Calculated properties

Crystal, System, Theory, Remark, Result
SiMe2(NMe2)2 adsorbed on bare Cu2O(111), associative (non-dissociative) adsorption at 0.81 nm⁻², r2SCAN+rVV10, "not checked against measurements; the surface is metastable, as it has a lower form", ΔE_ads (negative means binding) -1.91 eV
SiCl₄/a-SiO₂ (4.1 F nm⁻²), associative (non-dissociative) adsorption at 0.69 nm⁻², RPA@PBEsol//r2SCAN+rVV10, "not checked against measurements; one small patch, and a learned potential made the glass; the surface is metastable, as it has a lower form", ΔE_ads (negative means binding) -0.34 eV
MeOH adsorbed on bare wurtzite ZnO(10-10), "coverage 0.75 per nm², intact", rev-vdW-DF2//r2SCAN+rVV10, -, ΔE_ads (negative means binding) -1.28 eV
trisilylamine adsorbed on a free monolayer of MoS2, associative (non-dissociative) adsorption at 0.72 nm⁻², ωB97M-V//r2SCAN+rVV10, not checked against measurements, ΔE_ads (negative means binding) -0.61 eV
"SiH₄ on hydroxyl-covered β-Ga₂O₃(010), terminal OH density 5.8 nm⁻², bridging OH density 5.8 nm⁻²", associative (non-dissociative) adsorption at 0.73 nm⁻², RPA@PBEsol//r2SCAN+rVV10, not checked against measurements, ΔE_ads (negative means binding) -0.18 eV
HCN adsorbed on Si-terminated ZrSi2(021) (axes c < a < b), -, r2SCAN+rVV10//rev-vdW-DF2, the same calculation in rev-vdW-DF2 missed its lab check, binding energy to the surface (negative if bound) -1.93 eV; E_f [CH₄(g)/NH₃(g)/H₂(g) reference] 1.65 eV
N₂O on non-crystalline Si₃N₄ with surface densities of 4.3 NH₂ and 4.3 NH per nm², associative (non-dissociative) adsorption at 0.86 nm⁻², rev-vdW-DF2//r2SCAN+rVV10, "not checked against measurements; one small patch, and a learned potential made the glass; the surface is metastable, as it has a lower form", ΔE_ads (negative means binding) -0.32 eV
"HCl on F-terminated monoclinic HfO₂(-111), 18.3 F per nm²", associative (non-dissociative) adsorption at 0.76 nm⁻², rev-vdW-DF2//r2SCAN+rVV10, "not checked against measurements; the surface is metastable, as it has a lower form; a bond of the surface opens", ΔE_ads (negative means binding) -0.28 eV
CO adsorbed on O-precovered Mo(110) with 8.0 O atoms per nm², surface cell area 1.12 nm², r2SCAN+rVV10//rev-vdW-DF2, the same calculation in rev-vdW-DF2 missed its lab check on clean surfaces, "binding energy to the surface (negative if bound) -1.64 eV; E_ads − E_ads(clean surface), positive if weaker 0.52 eV"
"bis(1-dimethylamino-2-propoxo)nickel adsorbed on hydroxylated α-Al2O3(0001), with 15.3 bridging OH per nm²", associative (non-dissociative) adsorption at 0.73 nm⁻², RPBE-D3//r2SCAN+rVV10, not checked against measurements, ΔE_ads (negative means binding) -1.43 eV
"atomic F adsorbed on bare Ge(111), with adatoms and rest atoms (2×2)", coverage of 0.60 × 10¹⁴ cm⁻², HSE06-D3//r2SCAN+rVV10, "the same calculation in r2SCAN+rVV10 missed its lab check; the gap nearly closes, so it's sensitive to the cell and method", ΔE_ads (negative means binding) -4.31 eV; adsorption energy referenced to half a gas-phase F₂ molecule -3.53 eV
acetic acid adsorbed on bare GaAs(110), "coverage 0.74 per nm², intact", r2SCAN+rVV10, this method missed its lab check, ΔE_ads (negative means binding) -1.10 eV
HBr adsorbed on Si-terminated C54-TiSi2(111) precovered with 18.4 Si per nm², 1.36 nm² cell, RPBE//rev-vdW-DF2, the same calculation in rev-vdW-DF2 missed its lab check on clean surfaces; the surface itself rearranges; the layer rearranges into a lower form than its reference; an adsorbed state may be short-lived; the layer is metastable, "binding energy to the surface (negative if bound) -0.35 eV; E_ads − E_ads(clean surface), positive if weaker -0.39 eV"
"SiMe2(NMe2)2 adsorbed on diamond(100)-(2×1), with one H on each dimer atom", associative (non-dissociative) adsorption at 0.99 nm⁻², RPBE-D3//r2SCAN+rVV10, not checked against measurements, ΔE_ads (negative means binding) -0.50 eV
cyclo[CH2CHCHCH2CHCHCHCH] adsorbed on Cu(111), -, rev-vdW-DF2, this method missed its lab check, binding energy to the surface (negative if bound) -0.81 eV; formation energy relative to CH₄(g) and H₂(g) 8.64 eV
Ga(CH3)3/TiN(100) (clean surface), associative (non-dissociative) adsorption at 0.86 nm⁻², rev-vdW-DF2, the same calculation in r2SCAN+rVV10 missed its lab check, ΔE_ads (negative means binding) -1.22 eV
"Cl₂ on H-terminated Si₀.₅Ge₀.₅(100)-(2×1), with one H per dimer atom", associative (non-dissociative) adsorption at 0.82 nm⁻², RPBE-D3//r2SCAN+rVV10, "not checked against measurements; one random arrangement of the alloy; at best metastable, as a reacted form is lower in r2SCAN+rVV10", ΔE_ads (negative means binding) -0.27 eV
"MeSO3H adsorbed on Si(100)-(2×1), with one Cl on each dimer atom", "coverage 0.85 per nm², intact", r2SCAN+rVV10, not checked against measurements, ΔE_ads (negative means binding) -0.32 eV
"H2Se adsorbed on Ru(0001), with a full layer of H in fcc hollows", "coverage 0.99 per nm², intact", rev-vdW-DF2, not checked against measurements, ΔE_ads (negative means binding) -0.20 eV
Al(CH₃)Cl₂ adsorbed on Al-terminated γ-TiAl(110), -, r2SCAN+rVV10//rev-vdW-DF2, the same calculation in rev-vdW-DF2 missed its lab check; the slab's lower magnetic state isn't used, "binding energy to the surface (negative if bound) -1.86 eV; formation energy referenced to solid Al and gas-phase CH₄, HCl and H₂ -3.41 eV"
SiH₂Cl₂ adsorbed on 4H-SiC(0001) with monolayer OH termination of the top Si atoms, associative (non-dissociative) adsorption at 1.02 nm⁻², r2SCAN+rVV10, not checked against measurements; an idealized termination, ΔE_ads (negative means binding) -0.33 eV
adsorbed SiF₃N(CH₃)₂ on Si-terminated Mo₃Si(110), -, rev-vdW-DF2, this method missed its lab check, "binding energy to the surface (negative if bound) -0.59 eV; formation energy with respect to gaseous CH₄, NH₃, SiH₄, HF and H₂ -3.16 eV"
adsorbed cyclo-C(CH₂)CHCHCHCH on the (211) surface of iridium, -, optB88-vdW//rev-vdW-DF2, the same calculation in rev-vdW-DF2 missed its lab check, binding energy to the surface (negative if bound) -3.85 eV; formation energy relative to CH₄(g) and H₂(g) 3.92 eV
Ta(NMe2)5 adsorbed on bare rutile TiO2(110), "coverage 0.87 per nm², intact", rev-vdW-DF2//r2SCAN+rVV10, "not checked against measurements; the gap nearly closes, so it's sensitive to the cell and method; depends on the slab's thickness", ΔE_ads (negative means binding) -0.98 eV
"adsorption structure of CO on unterminated cubic TaN(100), distorted", associative (non-dissociative) adsorption at 0.65 nm⁻², r2SCAN+rVV10, "this method missed its lab check; the thin slab distorts; the surface is metastable, as it has a lower form; at best metastable, as a reacted form is lower in r2SCAN+rVV10; a bond of the surface opens", ΔE_ads (negative means binding) -2.62 eV
HBr adsorbed at the bare (010) face of α-MoO₃, associative (non-dissociative) adsorption at 0.77 nm⁻², rev-vdW-DF2//r2SCAN+rVV10, not checked against measurements, ΔE_ads (negative means binding) -0.14 eV
HF adsorbed on fluorinated bixbyite Y₂O₃(111) with 3.1 bridging F per nm², associative (non-dissociative) adsorption at 0.52 nm⁻², HSE06-D3//r2SCAN+rVV10, "not checked against measurements; at best metastable, as a reacted form is lower in r2SCAN+rVV10", ΔE_ads (negative means binding) -1.12 eV
"surface-bound (CH₃)₂NNH₂ on (001)-oriented, Mo/N-terminated beta-phase Mo₂N", -, RPBE//rev-vdW-DF2, the same calculation in rev-vdW-DF2 missed its lab check, binding energy to the surface (negative if bound) -0.53 eV; E_f [CH₄(g)/NH₃(g)/H₂(g) reference] 3.38 eV
"W(NtBu)2(NMe2)2 adsorbed on hydroxylated hexagonal La2O3(0001), with 10.0 OH per nm²", "coverage 0.83 per nm², intact", ωB97M-V//r2SCAN+rVV10, "not checked against measurements; one of several forms of this termination; the surface is metastable, as it has a lower form; a bond of the surface opens", ΔE_ads (negative means binding) -1.44 eV
Co(iPr-amd)2 adsorbed on Co/Si-terminated CoSi(100), "iPr-amd: N,N'-diisopropylacetamidinate", RPBE//rev-vdW-DF2, "the same calculation in rev-vdW-DF2 missed its lab check; close to its periodic image, so may depend on the cell's size; may be bound too weakly, as this method favours another spin", "binding energy to the surface (negative if bound) -0.25 eV; formation energy referenced to solid Co and gas-phase CH₄, NH₃ and H₂ 18.19 eV"
"BF3 adsorbed on AlN(0001), with NH2 on three in four of the top Al atoms and NH3 on the rest", "coverage 1.00 per nm², intact", HSE06-D3//r2SCAN+rVV10, not checked against measurements; the slab has an unscreened polarization field, ΔE_ads (negative means binding) -1.11 eV
CH2CHCHCH2 adsorbed on Al-terminated θ-CuAl2(001), -, rev-vdW-DF2, this method missed its lab check, binding energy to the surface (negative if bound) -1.81 eV; formation energy relative to CH₄(g) and H₂(g) 2.96 eV